Calculated properties

* Zn$_{2}$PI (space group P3m1): DFT-LDA conduction-band effective mass 0.18 m0
* SnSi$_{3}$O$_{8}$ (space group Cmmm), +2% (001) biaxial strain: DFT (PBE) conduction-band effective mass 0.33 m0
* GaAlBaO$_{3}$Br$_{2}$ (space group P-62c): AM05 conduction-band effective mass 0.34 m0
* Ba$_{2}$H$_{3}$NO$_{6}$ (space group P-62m): DFT (PBEsol) conduction-band effective mass 3.35 m0
* MoWS$_{4}$ (space group P-6m2), -3% (0001) biaxial strain: optB88-vdW conduction-band effective mass 0.46 m0
* HgMg$_{3}$O$_{4}$ (space group Cm): DFT (PBEsol) conduction-band effective mass 0.27 m0
* HfO$_{2}$ (hafnia) (space group Pca2$_{1}$), under uniaxial strain of +1% in the [100] direction: DFT (PBEsol) conduction-band effective mass 1.78 m0
* PbSnHfTiO6 (space group F-43m): DFT (PBE) (remark: doubtful) conduction-band effective mass 0.26 m0